Crystal; Symmetry; Method; Remark; Result
tetragonal Mg₅Ga₄Sn; P4/mmm, No. 123; DFT-r2SCAN; -; bulk modulus K 53 GPa
monoclinic Co₂PdSn₄Se₁₂; C2/m, No. 12; r2SCAN+rVV10; -; "average volume of cobalt atoms by Bader partitioning 12.0 Å^3; average volume of palladium atoms by Bader partitioning 19.7 Å^3; average volume of tin atoms by Bader partitioning 17.3 Å^3; average volume of selenium atoms by Bader partitioning 29.4 Å^3"
orthorhombic La₂Ag₅Zn₅; Pmmm, No. 47; DFT-r2SCAN; -; "lanthanum 5d occupation number per atom 2.6; occupied La 5d band centre relative to E_F -2.00 eV; lanthanum 4f occupation number per atom 0.2; occupied La 4f band centre relative to E_F -1.75 eV; silver 4d occupation number per atom 9.8; occupied Ag 4d band centre relative to E_F -5.08 eV"
LaPd5Si2; Immm; DFT-r2SCAN; metallic, and in good metals electrons carry most of the heat; "Pugh's ratio B/G 2.69; longitudinal acoustic velocity 4.90 km s⁻¹; transverse sound velocity 2.45 km s⁻¹; mean sound speed 2.74 km s⁻¹; Debye temperature T_D 318 K; minimal lattice thermal conductivity (k_min) 0.82 W/m-K"